First-principles data

Crystal & Space group & Case & Theory & Result \\
\hline
NbRhAg2 & P4/mmm & - & PBEsol & density of states within about 0.2 eV of the Fermi level 1.010 states/eV per atom; mean Fermi velocity 3.504 10⁵ m/s \\
W$_{5}$Nb$_{3}$ & C2 & - & HSE06 & density of states within about 0.2 eV of the Fermi level 0.413 states/eV per atom \\
La$_{2}$MgCa & Pmm2 & - & MS0 & density of states within about 0.2 eV of the Fermi level 1.150 states/eV per atom; mean Fermi velocity 3.081 10⁵ m/s \\
Sc$_{3}$S$_{2}$ & R$\bar{3}$m & under +6.75% shear between [11$\bar{2}$0] and [0001] & AM05 & density of states within about 0.2 eV of the Fermi level 0.954 states/eV per atom \\
InCuZr & F$\bar{4}$3m & - & GAM & density of states within about 0.2 eV of the Fermi level 0.210 states/eV per atom; mean Fermi velocity 2.594 10⁵ m/s; shear modulus (Hill average) 51.14 GPa; Young's modulus (Hill average) 126.8 GPa; elastic constant C11 157.6 GPa; elastic constant C12 43.20 GPa \\
In4Bi & P-3m1 & +0.8% uniaxial strain along [1-100] & HSE06 & density of states within about 0.2 eV of the Fermi level 0.377 states/eV per atom; energy relative to the unstrained cell 0.156 meV/atom; uniaxial stress, positive in tension 0.294 GPa \\
Au$_{3}$Ni & P4/mmm & (001)-plane biaxial strain: -4.5% & mBEEF & density of states within about 0.2 eV of the Fermi level 0.667 states/eV per atom; mean Fermi velocity 4.767 10⁵ m/s \\
ZnMgLa$_{2}$N & P4/mmm & pressurized to 4.5 GPa & r2SCAN & density of states within about 0.2 eV of the Fermi level 0.647 states/eV per atom \\